Simulation summary

Crystal  Symmetry  Case  Method  Result
RbZn2GaSe3S  C2/c  As on Se's site  the study of a defect (r²SCAN, along one configuration coordinate)  defect electron-phonon coupling strength (Huang-Rhys S) 15.1
AlCu2GaO4  Pc, #7  N_O  the study of a defect (r²SCAN, along one configuration coordinate)  defect electron-phonon coupling strength (Huang-Rhys S) 7.9; acceptor-related photoluminescence bandwidth (room temperature) 0.35 eV